Calculated properties

With r2SCAN+D3(BJ), we obtain for Na2BeS2 [#72] a mean high-frequency relative permittivity of 3.709 and an orientationally averaged refractive index in the long-wavelength limit of 1.926.

With GGA-PBEsol, we obtain for Zn6GeO8 [Fm-3m] (remark: doubtful) a mean high-frequency relative permittivity of 4.764 and an orientationally averaged refractive index in the long-wavelength limit of 2.183.

With r2SCAN+D3(BJ), we obtain for RbKPtC2 [#156] (remark: doubtful) a mean high-frequency relative permittivity of 6.666 and an orientationally averaged refractive index in the long-wavelength limit of 2.582.

With GGA-PBEsol, we obtain for ordered CdSe0.25Te0.75 [#121] (remark: doubtful) a mean high-frequency relative permittivity of 8.977 and an orientationally averaged refractive index in the long-wavelength limit of 2.996.

Calculations on BaMg2SbBi [Cm] with r²SCAN yield a mean high-frequency relative permittivity of 9.572 and an orientationally averaged refractive index in the long-wavelength limit of 3.094.

With r²SCAN, we obtain for CsRbInGaO4 [#82] a mean high-frequency relative permittivity of 3.314, an orientationally averaged refractive index in the long-wavelength limit of 1.820 and a signed birefringence (nε − nω) of -0.030.

Calculations on BaSrMgB2S6 [#8] with GGA-PBEsol yield a mean high-frequency relative permittivity of 5.369 and an orientationally averaged refractive index in the long-wavelength limit of 2.317.

Calculations on LiScRhSb [F-43m] with GGA-PBEsol (remark: doubtful) yield a mean high-frequency relative permittivity of 17.74 and an orientationally averaged refractive index in the long-wavelength limit of 4.212.

With r²SCAN, we obtain for PbNb2O6 [#12] a mean high-frequency relative permittivity of 4.783 and an orientationally averaged refractive index in the long-wavelength limit of 2.187. When PbNb2O6 (phase not stated) is measured, the refractive index is 2.4 (at 671 nm, least principal value).

Calculations on Sr2ScSbO6 [#225] with r²SCAN yield a mean high-frequency relative permittivity of 3.868, an orientationally averaged refractive index in the long-wavelength limit of 1.967 and a signed birefringence (nε − nω) of 0.000.

Calculations on ordered HgAs1.25P0.75 [#1] with r2SCAN+D4 (remark: doubtful) yield a mean high-frequency relative permittivity of 13.56 and an orientationally averaged refractive index in the long-wavelength limit of 3.682.

Calculations on Li3H2F [#71] with AK13 yield a mean high-frequency relative permittivity of 2.402 and an orientationally averaged refractive index in the long-wavelength limit of 1.550.

Calculations on LiLuTe2 [P-3m1] with r2SCAN+D3(BJ)-ATM yield a mean high-frequency relative permittivity of 7.936 and an orientationally averaged refractive index in the long-wavelength limit of 2.817.

Calculations on ScIn2AlO6 [#12] with GGA-PBEsol yield a mean high-frequency relative permittivity of 4.930 and an orientationally averaged refractive index in the long-wavelength limit of 2.220.

Calculations on LaTlSeTe [#160] with r²SCAN yield a mean high-frequency relative permittivity of 7.586 and an orientationally averaged refractive index in the long-wavelength limit of 2.754.

With LDA, we obtain for ordered Mg0.6Zn0.4S [#119] a mean high-frequency relative permittivity of 4.918, an orientationally averaged refractive index in the long-wavelength limit of 2.218 and a signed birefringence (nε − nω) of -0.036.